First-principles data

- polar orthorhombic (Pca21) ZrO2 with Sr on 6.25% of the cation sites and compensating vacancies on 3.12% of the O sites, (001) film at 0% biaxial strain, one quasi-random Zr30Sr2O62 cell: r²SCAN+rVV10 average transverse effective charge Z*T of Sr 2.64 e, average transverse effective charge Z*T of Zr 5.32 e, average transverse effective charge Z*T of O -2.66 e
- polar orthorhombic (Pca21) HfO2 with Sr on 3.12% of the cation sites and compensating vacancies on 1.56% of the O sites, (111) film at +2% biaxial strain, one quasi-random Hf31SrO63 cell: r²SCAN+rVV10 average transverse effective charge Z*T of Sr 2.63 e, average transverse effective charge Z*T of Hf 5.17 e, average transverse effective charge Z*T of O -2.59 e
- strontium-doped tetragonal Hf0.5Zr0.5O2 (space group P42/nmc) with Sr on 3.12% of its cation sites and compensating vacancies on 1.56% of its O sites, clamped to the polar phase's (001) plane at 0% biaxial strain, in its own lowest orientation, one quasi-random Zr16Hf15SrO63 cell: r²SCAN+rVV10 (remark: the tetragonal cell is distorted, and is tetragonal only on average) average transverse effective charge Z*T of Sr 2.60 e, average transverse effective charge Z*T of Hf 5.23 e, average transverse effective charge Z*T of Zr 5.35 e, average transverse effective charge Z*T of O -2.65 e